We ran PBEsol ΔSCF on r2SCAN geometries on the Ba_Hf–F_O complex in baddeleyite-type hafnium oxide (charge -1, on the O site with 3 Hf at 2.04 to 2.14 Å, atom: F with 2 Hf at 2.05 to 2.19 Å, 2 O at 2.39 to 2.56 Å and 1 Ba at 2.42 Å, part of the defect) (remark: such values missed their lab check, which had only other elements) and found that its F 1s core-level shift with respect to F_O in the +1 charge state is -0.73 eV.